Crystal & Space group & Case & Method & Surface energy [J/m2] \\
\hline
CaY₂O₂ (100) & I4/mmm & t_film = 7.8 Å & SevenNet-0 (machine-learned potential) & 0.54 \\